Hf-Sn-Bi compound Hf6SnBi2 in #189, P-62m atomic arrangement with 42% mixed pairs; DFT-HSE06 (remark: doubtful: it includes the strain energy of another functional's geometry); energy relative to the P-62m order with 50% unlike pairs: 33.91 meV/atom